First-principles data

formula	symmetry	case	theory	remark	result
cubic Ru1 Te1 Ti1	F-43m	-	PBEsol	-	computed band gap 0.74 eV
Rb2NaInF6	I4/m	-	HSE06	-	wavenumber of the lowest-lying optical phonon at the Brillouin zone centre (negative if imaginary) 26.93 cm⁻¹
rhombohedral ordered CdS<sub>0.25</sub>Se<sub>0.75</sub>	R3m	-	r2SCAN	-	wavenumber of the lowest-lying optical phonon at the Brillouin zone centre (negative if imaginary) 27.79 cm⁻¹; directionally averaged lattice thermal conductivity κ<sub>L</sub> at room temperature 7.332 W/mK; phonon thermal conductivity κ<sub>ph</sub> in the plane normal to c at room temperature 7.258 W/mK; lattice thermal conductivity (κ<sub>xx</sub> + κ<sub>yy</sub> + κ<sub>zz</sub>)/3 at room temperature with one isotope per element 7.529 W/mK
orthorhombic Li1 S1 Se1 Tl1	I2<sub>1</sub>2<sub>1</sub>2<sub>1</sub>	-	HISS+SOC	-	computed band gap 2.09 eV
monoclinic As1 Na1 O5 Zr1	C2/c	-	r2SCAN	doubtful	reciprocal of the direction-averaged inverse hole effective mass 0.845 m₀
trigonal As2 F2 O6 Zr1	P-3m1	P = 4 GPa	rVV10	without LO-TO splitting	highest-frequency Γ mode without LO–TO splitting 964 cm⁻¹
monoclinic Ac1 Cs2 La1 S3 Te1	Pm	-	PBEsol0	-	computed smallest direct gap 3.323 eV
B3 aluminium antimonide	-	[110] axis strained by +2%, remaining dimensions unchanged	r2SCAN	-	energy difference ΔE with respect to the unstrained lattice 3.757 meV atom⁻¹; uniaxial stress σ (positive in tension) 1.996 GPa